Simulation summary

CuO6Sc3 (space group P-1, No. 2) was studied in PET-MAD, harmonic, on a structure that the potential relaxed and DFT didn't, where its minimum optical mode frequency at Γ from a machine-learning force field (MLFF, imaginary modes negative) equals 146 1/cm, its MLIP highest zone-center phonon frequency without the non-analytical correction equals 683 1/cm, its lowest vibrational wavenumber among modes that double the unit cell (machine-learned force field, negative when imaginary) equals 86 1/cm, its imaginary soft-mode frequency from an ML potential (most negative value, 0 if none) equals 0 1/cm, its upper limit of the phonon spectrum predicted by an ML potential equals 704 1/cm and its ⟨ωph⟩ (ML potential) equals 371 1/cm.